First-principles data

| compound | space group | system | method | result |
|---|---|---|---|---|
| orthorhombic Pb4La5 | No. 62 | (100) surface | r2SCAN+rVV10 | work function 2.82 eV |
| Re2Rh | Cmcm | - | r2SCAN+rVV10 | shear modulus 193 GPa; Young's modulus 494 GPa |
| tetragonal tantalum metal | No. 136 | single silver impurity atom | r2SCAN | heat of solution of Ag on Ta's site 0.80 eV; heat of solution of Ag on Ta's site at saturation 0.80 eV; change of volume by one atom of Ag on Ta's site -2.9 Å³ |
| tetragonal Cu2DySi2 | No. 139 | - | r2SCAN | shear modulus 81 GPa; Young's modulus 200 GPa |
| orthorhombic copper barium tin sulfide | No. 40 | - | r2SCAN+rVV10 | bulk modulus 54 GPa |
| L21 ZnCo2Ge | - | - | r2SCAN+rVV10 | volume 11.4 Å³/atom |
| monoclinic HfLi2Se3 | No. 12 | - | HSE06 | computed least direct gap 2.05 eV; computed band gap with spin-orbit coupling 1.79 eV |
| orthorhombic NiFe5 | No. 65 | - | r2SCAN | magnetic moment 2.44 μB/atom |
| orthorhombic arsenic dioxide | No. 62 | - | r2SCAN+D4 | density 4.38 g/cm³; energy above competing phases -6 meV/atom |
| triclinic UK4O5 | No. 2 | - | DD-r2SCANH with spin-orbit coupling | excess of the least direct gap over the band gap by DD-r2SCANH 0.03 eV |
| hexagonal Ti3Zr | No. 194 | (21-30) surface | r2SCAN | work function 3.42 eV |
| hexagonal RuNi3Sc2 | No. 194 | - | r2SCAN | formation energy -0.46 eV/atom |
| tetragonal W8Ti | No. 139 | - | r2SCAN | energy of the cheapest swap of two unlike atoms -0.14 eV |
| cubic TiZr3N4 | No. 221 | - | r2SCAN | volume 11.5 Å³/atom |
| rhombohedral Ni8Zn7MgO16 | No. 166 | - | r2SCAN+U | largest atomic moment 1.69 μB; magnetisation 0.00 T; lead of parallel spins over the best other order -6 meV per magnetic atom |
| tetragonal ScAuRa2O4 | No. 123 | - | HSE06 | computed least direct gap 3.28 eV; computed band gap with spin-orbit coupling 3.01 eV |